Simulation summary

trigonal Ti2W (#164) | r2SCAN | net magnetic moment: 0.0 μB/atom
triclinic LiInSiTeSe3 (#1) | r²SCAN+rVV10 | net magnetic moment: 0.0 μB/atom
Mg2Ni2Ta2O9 (P-3c1), (10-12) surface | r2SCAN | surface energy: 1.2 J/m2
monoclinic Cd2In2Te5 (#4) | r²SCAN+rVV10 | bulk modulus: 29 GPa
trigonal ZrTe2 (#164) | vdW-DF-cx | volume: 29 Å³/atom
Ag2CuPO4 (P1) | a fit to the RPA's screening (on r²SCAN's bands) | inverse range of the screening: 1.41 Å⁻¹
Ba4Ag3Si20 (R3c), (10-10) surface | r2SCAN | surface energy: 0.9 J/m2
tetragonal Ag3Sn5P6 (#121) | r2SCAN | bulk modulus: 56 GPa
triclinic GdCuMg2(BF4)8 (#2) | r²SCAN+rVV10 | formation energy: -3.2 eV/atom
trigonal Ag12Ir11AsS24 (#164) | r²SCANh | net magnetic moment: 0.0 μB/atom
HfV2N3 (Immm) | r2SCAN | largest atomic moment: 1.53 μB | magnetisation: 0.00 T | size of the spin polarisation at Fermi level: 0.00 % | lead of parallel spins over the best other order: -252 meV per magnetic atom
tetragonal HfTi2O6 (#141) | HSE06 | theoretical band gap: 3.6 eV